Calculated properties

monoclinic O2Zr, oxygen divacancy, charge -1, spin 1/2, on the O site with 4 Zr at a mean 2.21 Å and the O site with 4 Zr at a mean 2.21 Å, about Ci symmetry, nucleus: Zr with 6 O at 2.05 to 2.26 Å, 3.46 Å from the atom with the most spin, mean of 2 alike by PBEsol on HSE06 geometries (remark: hardly checked against measurements for such a metal; the orbital term is left out, and may be large; the isotropic part lacks core polarization) → ⁹¹Zr anisotropic hyperfine coupling constant b (A∥ = a + 2b) -1.70 MHz
HfZrO4 (space group Pc), C on O's site next to a vacancy of O, polar orthorhombic phase, Hf and Zr in alternate (001) planes, charge +1, spin 1/2, on the O site with 2 Hf and 2 Zr at a mean 2.19 Å and the O site with 2 Hf and 2 Zr at a mean 2.19 Å, about C1 symmetry, nucleus: Zr with 6 O at 2.06 to 2.37 Å and 1 C at 2.45 Å, 2.45 Å from the atom with the most spin by r2SCAN on HSE06 geometries (remark: this charge is never the stable one; the isotropic part lacks core polarization; in a test radical the isotropic part was over 25% off the all-electron value) → ⁹¹Zr anisotropic hyperfine coupling constant b (A∥ = a + 2b) -7.88 MHz
ZrSiO4 (space group I41/amd), vacancy of Si, charge -3, spin 1/2, about Cs symmetry, nucleus: Zr with 8 O at 1.98 to 2.41 Å, 2.15 Å from the atom with the most spin by HSE06 (remark: this charge is never the stable one; the isotropic part lacks core polarization) → ⁹¹Zr anisotropic hyperfine coupling constant b (A∥ = a + 2b) -1.94 MHz